DFT results

r2SCAN+rVV10, from the Fermi surface run on Ag2GaAl2 in I4/mmm finished: average plasma frequency = 8.95 eV
r2SCAN, from the Fermi surface run on Sr7Ti9P4O16 in P4/mmm finished: average plasma frequency = 2.06 eV
r2SCAN+rVV10, from the Fermi surface run on YAlC in Cmcm finished: average plasma frequency = 3.80 eV
r2SCAN+rVV10, from the Fermi surface run on LaNiC2 in Amm2 finished: average plasma frequency = 3.16 eV
r2SCAN, from the Fermi surface run on Hf3Mo3BeAs2 in P-62m finished: average plasma frequency = 2.39 eV
r2SCAN, from the Fermi surface run on PaUCo2 in C2 finished: average plasma frequency = 2.59 eV
r2SCAN+rVV10, from the Fermi surface run on SrHg3 in P4/mbm finished: average plasma frequency = 5.07 eV
r2SCAN, from the Fermi surface run on Ni2Po2I in R-3m finished: average plasma frequency = 3.51 eV
r2SCAN, from the Fermi surface run on Sr4InGe3 in Pmm2 finished: average plasma frequency = 2.28 eV
r2SCAN, from the Fermi surface run on CaScO2 in R-3m finished: average plasma frequency = 5.01 eV
r2SCAN+rVV10, from the Fermi surface run on Rh3Ga5 in P-1 finished: average plasma frequency = 1.84 eV
PBEsol, from the Fermi surface run on trinickel phosphide in R3 finished: average plasma frequency = 1.65 eV
r2SCAN, from the Fermi surface run on TiFeSn in F-43m finished: average plasma frequency = 3.34 eV
PBEsol, from the Fermi surface run on SrPdP in P-6m2 finished: average plasma frequency = 4.82 eV
r2SCAN, from the Fermi surface run on UReB2 in Pnma finished: average plasma frequency = 1.47 eV
r2SCAN+rVV10, from the Fermi surface run on Zr5Sn2C3 in R-3m finished: average plasma frequency = 4.38 eV
r2SCAN+rVV10, from the Fermi surface run on Rh3InPb2 in P6/mmm finished: average plasma frequency = 4.59 eV
r2SCAN+rVV10, from the Fermi surface run on Nb2Te in P4/nmm finished: average plasma frequency = 2.50 eV
r2SCAN, from the Fermi surface run on zirconium tritelluride in Cmcm finished: average plasma frequency = 4.61 eV
r2SCAN+D4, from the Fermi surface run on RhPo3 in Pnma finished: average plasma frequency = 2.84 eV
r2SCAN, from the Fermi surface run on Sc3B4 in R-3m finished: average plasma frequency = 4.25 eV
r2SCAN+rVV10, from the Fermi surface run on Tl5Te3 in I4/mcm finished: average plasma frequency = 2.29 eV
r2SCAN, from the Fermi surface run on TaCoB2 in Pnma finished: average plasma frequency = 1.94 eV
r2SCAN, from the Fermi surface run on MnFe3Rh4 in R-3m finished: average plasma frequency = 4.47 eV
PBE, from the Fermi surface run on TiVGa in Cmcm finished: average plasma frequency = 2.55 eV
r2SCAN, from the Fermi surface run on B20 PtAl in P213 finished: average plasma frequency = 2.91 eV
r2SCAN+rVV10, from the Fermi surface run on Sr3Ag2 in R-3 finished: average plasma frequency = 2.38 eV
r2SCAN, from the Fermi surface run on Zr8Ti2Sb7 in Pnnm finished: average plasma frequency = 1.78 eV
r2SCAN+rVV10, from the Fermi surface run on Y3ThC4Cl4 in Cm finished: average plasma frequency = 3.57 eV
PBE, from the Fermi surface run on HfNiAs in Pnma finished: average plasma frequency = 2.68 eV
r2SCAN, from the Fermi surface run on Nb6SnTe in Pm-3 finished: average plasma frequency = 2.27 eV
r2SCAN+rVV10, from the Fermi surface run on YTe5 in P4/nmm finished: average plasma frequency = 6.98 eV